Compound & Symmetry & System & Method & Calculated band gap [eV] \\
\hline
Hf2Ta3C5 & Immm & (010) surface, t_film = 9.0 Å & PBEsol & 0.00 \\